- amorphous InGaZnO4 (cooled at 270 K/ps), H atom (neighbours Zn at 1.64 Å (which has 3 O), In at 2.06 Å (5 O); nearest O at 2.58 and 2.62 Å) at interstitial H (charge -1; as H on metal; nearest metals Zn at 1.6 Å, In at 2.1 Å, Ga at 2.3 Å, Ga at 2.9 Å and Ga at 3.0 Å): r2SCAN (remark: such values missed their lab check, which had only other elements; a learned potential made the glass; usually not the lowest form at this charge) ²H quadrupolar coupling constant (C_Q) 0.059 MHz, asymmetry ηQ of the quadrupole coupling tensor 0.25